DFT results

r2SCAN meta-GGA gives Ba2Se3(110) surface [No. 109] (thickness t = 12.8 Å) a specific surface energy of 0.39 J m⁻².
PET-OMAD-S (machine-learned potential) predicts that the (110) surface of Ta2W3 [P4/mmm] (9.0 Å film) has a specific surface energy of 3.19 J m⁻².
HSEsol gives MoZn3(0001) surface [No. 194] (thickness t = 15.5 Å) (remark: doubtful: it includes the strain energy of another functional's geometry) a specific surface energy of 2.13 J m⁻².
DFT-LDA predicts that MnGeO3(001) surface [No. 15] (thickness t = 5.2 Å) (remark: not the ground state; doubtful: it includes the strain energy of another functional's geometry) has a specific surface energy of 1.30 J m⁻².
DFT (PBEsol) gives Cd2Zn3SSe4(100) surface [No. 5] (thickness t = 13.7 Å) a specific surface energy of 0.72 J m⁻².
r2SCAN+rVV10 predicts that the (010) surface of CoPt5 [Cmmm] (5.8 Å film) (remark: doubtful: it includes the strain energy of another functional's geometry) has a specific surface energy of 2.23 J m⁻².
PET-OMat-S (machine-learned potential) predicts that the (111) surface of L12 PtNi3 [Pm-3m] (8.3 Å film) has a specific surface energy of 1.83 J m⁻².
HSE12 gives the (110) surface of SrPS4 [P-1] (10.8 Å film) (remark: doubtful: it includes the strain energy of another functional's geometry) a specific surface energy of 0.02 J m⁻².
MACE-MPA-0 (machine-learned potential) gives Pt5Cu4(100) surface [No. 139] (thickness t = 12.1 Å) a specific surface energy of 1.64 J m⁻².
r2SCAN+rVV10 predicts that BaLa2Co(11-20) surface [No. 164] (thickness t = 10.1 Å) has a specific surface energy of 0.81 J m⁻².
TM gives Ag2Se(001) surface [No. 62] (thickness t = 13.8 Å) (remark: doubtful: it includes the strain energy of another functional's geometry) a specific surface energy of 0.40 J m⁻².
PET-OMat-S (machine-learned potential) gives ZrCoSi(001) surface [No. 62] (thickness t = 10.6 Å) a specific surface energy of 2.25 J m⁻².
r2SCAN meta-GGA predicts that V5Pt4Ni(101) surface [No. 123] (thickness t = 7.9 Å) has a specific surface energy of 2.71 J m⁻².
SevenNet-l3i5 (machine-learned potential) predicts that the (100) surface of UAsS [P4/nmm] (7.6 Å film) has a specific surface energy of 1.03 J m⁻².
vdW-DF3-opt1 gives the (110) surface of RuPt [P4/mmm] (7.6 Å film) a specific surface energy of 2.82 J m⁻².
PET-OMat-S (machine-learned potential) gives TiNiZnIn(110) surface [No. 216] (thickness t = 6.6 Å) a specific surface energy of 1.04 J m⁻².
HSE06 hybrid DFT gives Ti4VGe3(101) surface [No. 140] (thickness t = 11.1 Å) (remark: doubtful: it includes the strain energy of another functional's geometry) a specific surface energy of 2.06 J m⁻².
CHGNet 0.3.0 (machine-learned potential) predicts that Ca2PtAu(010) surface [No. 38] (thickness t = 3.9 Å) has a specific surface energy of 0.61 J m⁻².
rMS-RPBEl gives Ru4Ir5(110) surface [No. 139] (thickness t = 11.4 Å) (remark: doubtful: it includes the strain energy of another functional's geometry) a specific surface energy of 3.51 J m⁻².
DFT (PBEsol) gives K4AgCl5(100) surface [No. 79] (thickness t = 4.8 Å) a specific surface energy of 0.18 J m⁻².
SevenNet-0 (machine-learned potential) predicts that CoNi2InSb(11-20) surface [No. 187] (thickness t = 4.1 Å) has a specific surface energy of 0.98 J m⁻².
DFT-LDA gives In2Al3P4Sb(11-20) surface [No. 160] (thickness t = 4.1 Å) (remark: doubtful: it includes the strain energy of another functional's geometry) a specific surface energy of 0.72 J m⁻².
optB86b-vdW predicts that TaCoCuAl(110) surface [No. 216] (thickness t = 6.3 Å) (remark: doubtful: it includes the strain energy of another functional's geometry) has a specific surface energy of 2.33 J m⁻².
HSE06 hybrid DFT gives the (311) surface of L12 TiPt3 [Pm-3m] (3.5 Å film) (remark: doubtful: it includes the strain energy of another functional's geometry) a specific surface energy of 2.33 J m⁻².
r2SCAN meta-GGA gives VMo4(010) surface [No. 12] (thickness t = 6.6 Å) a specific surface energy of 3.17 J m⁻².
r2SCAN+D3(BJ)-ATM predicts that Ca2ZnO3(100) surface [No. 71] (thickness t = 9.7 Å) has a specific surface energy of 1.71 J m⁻².
optPBE-vdW predicts that the (10-10) surface of YNiSn [P-62m] (6.2 Å film) (remark: doubtful: it includes the strain energy of another functional's geometry) has a specific surface energy of 1.41 J m⁻².
DFT-LDA gives the (100) surface of ScZrTi2P2 [I4mm] (7.3 Å film) (remark: doubtful: it includes the strain energy of another functional's geometry) a specific surface energy of 2.28 J m⁻².
r2SCAN+SOC gives CaAuCuGe2(100) surface [No. 119] (thickness t = 6.3 Å) (remark: doubtful: it includes the strain energy of another functional's geometry) a specific surface energy of 1.01 J m⁻².
vdW-DF3-opt1 gives the (010) surface of Zr2Ta2MoC5 [Imm2] (9.0 Å film) (remark: doubtful: it includes the strain energy of another functional's geometry) a specific surface energy of 1.76 J m⁻².
DFT-LDA predicts that SrNi4P2(001) surface [No. 136] (thickness t = 8.7 Å) (remark: doubtful: it includes the strain energy of another functional's geometry) has a specific surface energy of 1.67 J m⁻².
DFT (PBEsol) gives the (010) surface of BaO3 [Aea2] (10.7 Å film) a specific surface energy of 0.38 J m⁻².